Simulation summary

[SOGGA11] orthorhombic TaV3Ge8 [Immm]: electronic density of states near the Fermi level (within about 0.4 eV) = 0.441 states/eV per atom
[PBEsol] orthorhombic ordered In0.5Ga0.5P0.25As0.75 [Cmm2], P1 configuration, 67% heteroatomic pairs: energy difference ΔE with respect to the Cmm2 ordered configuration = -0.001 meV/atom
[HSE06+D3] monoclinic benzene (C6H6) (remark: doubtful): m_h* (harmonic average over directions) = 2.613 m_0
[GAM] Bi2WO6 [Aea2], -4.5% biaxial strain in the (001) plane: m_h* (harmonic average over directions) = 2.961 m_0
[PBEsol] rhombohedral Ag4Sn [R-3m]: E_f = 0.06 eV per atom
[RPA@r2SCAN] monoclinic MgIn [C2/m]: E_f = -0.07 eV per atom
[PBEsol] orthorhombic ordered In0.5Ga0.5As [Cmmm]: electronic density of states near the Fermi level (within about 0.2 eV) = 0.479 states/eV per atom
[BEEF-vdW] tetragonal HgInGa4S8 [P-42m]: E_f = -0.58 eV per atom
[HSE06] Al4PAsSb2 [Cm], -3% uniaxial strain along [001]: calculated lowest direct bandgap = 1.706 eV, m_h* (harmonic average over directions) = 0.251 m_0, strain energy = 7.406 meV/atom, tension-positive uniaxial stress = -3.067 GPa
[rMS-RPBEl] hexagonal HfPdSb [P-62m], biaxial ε_∥ = -0.5%, (0001) plane: electronic density of states near the Fermi level (within about 0.2 eV) = 0.739 states/eV per atom, strain energy = 0.547 meV/atom, mean biaxial stress (tension positive) = -0.769 GPa
[LDA] monoclinic MgZn5STe3Se2 [Pm]: calculated band-gap energy = 0.97 eV
[PBEsol] hexagonal CsHfI3 [P63/mmc]: electronic density of states near the Fermi level (within about 0.2 eV) = 0.549 states/eV per atom
[MACE-MPA-0 (machine-learned potential)] LiMgAl4 [F-43m]: bulk modulus B_0 = 51 GPa
[PBEsol] trigonal Sr3Al3Ge2NbO14 [P321] (remark: doubtful): m_h* (harmonic average over directions) = 2.931 m_0
[rev-vdW-DF2] orthorhombic PtNO2F6 [Cmmm], pressure: 6 GPa: total magnetic moment per atom = 0.10 Bohr magnetons per atom
[PBEsol+DMFT] tetragonal HfNbO4 [I-4m2]: highest long-lived on-site d-electron moment in the paramagnetic (PM) phase = 0.622 Bohr magnetons, max. instantaneous d moment = 1.489 Bohr magnetons, ratio of the quasiparticle effective mass to the band mass = 1.813
[r²SCAN] monoclinic HI3 [P21/m], pressure: 4.5 GPa: calculated band-gap energy = 0.34 eV
[r²SCAN] trigonal Al4B2As5Sb [P3m1], in the Ga4B2As5Sb lattice: bulk modulus B_0 = 82 GPa
[TASK] pyrochlore Y2Mo2O7: total magnetic moment per atom = 0.36 Bohr magnetons per atom
[LDA] TaNb2W4Ru [R-3m] (remark: doubtful: it includes the strain energy of another functional's geometry): E_f = -0.01 eV per atom
[vdW-DF-cx] monoclinic CsVAs2O7 [C2], biaxial ε_∥ = +1.5%, (010) plane: highest spin magnetic moment among all atomic sites = 1.804 Bohr magnetons
[MACE-MPA-0 (machine-learned potential)] monoclinic ordered Rb2Zn0.5Cd0.5Ge0.5Sn0.5 [Cm]: lowest optical phonon frequency at Γ (imaginary shown as negative) = 33.87 cm⁻¹
[PET-OMat-S (machine-learned potential)] W2Fe3P [P63/mmc]: shear modulus (VRH average) = 107.2 GPa, Hill-averaged Young's modulus = 280.5 GPa, elastic stiffness c11 = 401.3 GPa, elastic stiffness c12 = 186.3 GPa, elastic stiffness c13 = 163.4 GPa, elastic stiffness c33 = 371.7 GPa
[PBEsol] tetragonal CdAt2 [I-42d]: E_f = -0.58 eV per atom